Calculated properties

crystal	space group	case	theory	remark	result
monoclinic HgCu₂GeSTe₃	Cm	-	DFT-HSE06	doubtful	calculated direct band gap 0.479 eV
orthorhombic Al₄Cu₃AgTi₄	Amm2	neutral vacancy on the Al sublattice (V_Al) (next to 1 Ag, 2 Al, 3 Cu and 6 Ti), 36-atom cell	DFT-HSE06	-	density of states within about 0.4 eV of the Fermi energy 0.396 states/eV per atom; DOS spin polarization near EF 0.71 %; highest spin moment of any atom 1.346 μ_B
orthorhombic NiGe	Pnma	(010) surface, 3.4 Å film	vdW-DF-cx	doubtful: it includes the strain energy of another functional's geometry	surface energy σ 1.6 J m-2
tetragonal Pt₂YMg₄	P4₂/mnm	-	DFT-PBEsol	-	average volume per atom 20 Å^3/atom
rhombohedral calcium ruthenium trioxide	R3̄c	-	DFT-PBEsol	-	DOS spin polarization near EF -1.02 %
CaSiF6	R-3	neutral O interstitial, 32-atom cell	DFT-r2SCAN	-	maximum displacement of a host atom from its unrelaxed position 1.304 Å
Ba2PtAl2	R-3m	(11-20) surface, 4.3 Å film	DFT-HSE06	doubtful: it includes the strain energy of another functional's geometry	surface energy σ 0.6 J m-2
hexagonal NiY₂As₂(112̄0) surface	P6₃/mmc	6.1 Å film	HSE03	doubtful: it includes the strain energy of another functional's geometry	surface energy σ 1.5 J m-2
La2Pd2Ge	P4/mbm	(101) surface, 10.6 Å film	rev-vdW-DF2	-	density of states within about 0.2 eV of the Fermi energy 0.592 states/eV per atom
monoclinic Pt₂ZrS₂Se₄	Cm	substitutional Sb impurity at the S site (Sb_S) (next to 1 Pt and 2 Zr), 12.5% Sb	HSE06+D3(BJ)	-	calculated electronic gap between occupied and empty levels 0.094 eV; net spin magnetisation per cell 1 μ_B; highest spin moment of any atom 0.250 μ_B
tetragonal MoWNb(100) surface	I4mm	11.1 Å film	DFT-PBEsol	-	calculated band gap Eg 0.0 eV
monoclinic MnMg₂Cl₆	C2/m	-	DFT-r2SCAN	doubtful: it includes the strain energy of another functional's geometry	ΔHf -2.0 eV atom⁻¹
trigonal W₃Ti₂C₂N₃	P3m1	substitutional F impurity at the C site (F_C) (next to 6 W), 1 in 8	r2SCAN+rVV10	doubtful: it includes the strain energy of another functional's geometry	ΔE_sub 2.8 eV
tetragonal Zn₄AuPt₃(110) surface	P4/mmm	8.1 Å film	SevenNet-l3i5 (machine-learned potential)	-	surface energy σ 1.4 J m-2
tetragonal AlPt₃Ca₂Ge₄	P4̄m2	neutral vacancy on the Pt sublattice (V_Pt) (5-fold site), 30-atom cell, from the pure elements	DFT-PBEsol	-	E_form 1.7 eV
MgC2	P42/mnm	Ta substituting for Mg, 1 in 16	DFT-HSE06	-	cell parameter a 3.928 Å; cell length c 4.878 Å; average bond length at the dopant site (2 nearest neighbors) 2.188 Å; relative change in volume per atom -1.421 %
orthorhombic Fe₄Cs₂Sb₃P	Amm2	-	PET-OMat-S (machine-learned potential)	doubtful: the cell and its end members may not have kept one structure	formation energy referenced to the I4/mmm phases of CsFe₂P₂ and CsFe₂Sb₂ 38.38 meV/atom
orthorhombic magnesium orthogermanate	Pbam	-	rigid-ion Morse (force field)	-	lowest Γ-point phonon frequency excluding acoustic modes (imaginary reported as negative) 111.2 cm⁻¹
NiPd2Fe	P4/mmm	-	TM	-	magnetic moment per atom 1.2 μ_B/atom
tetragonal distrontium stannate	P4₂/ncm	substitutional Ta impurity at the Sn site (Ta_Sn), 1 in 4	DFT-HSE06	doubtful: it includes the strain energy of another functional's geometry	ΔE_sub -2.5 eV
WMo2S4Te2	Cm	sheet, 2 layers	rVV10	-	hole effective mass mh* harmonically averaged over directions 1.638 m_0
alpha-PbO2-type germanium(IV) oxide	Pbcn	substitutional vanadium impurity at the Ge site, 1 in 8	LDA+U+SOC	-	net spin magnetisation per cell 1 μ_B; highest spin moment of any atom 0.982 μ_B; maximum absolute m_orb over all atomic sites 0.008 μ_B
monoclinic Bi₂RuNaO₆	P2₁/c	-	DFT-PBEsol	not the ground state; without LO-TO splitting	top zone-centre optical mode 615 cm⁻¹
orthorhombic HfSi₂C₃	Imm2	substitutional La impurity at the Hf site (La_Hf), 1 in 9	SevenNet-l3i5 (machine-learned potential)	-	ΔE_sub 1.8 eV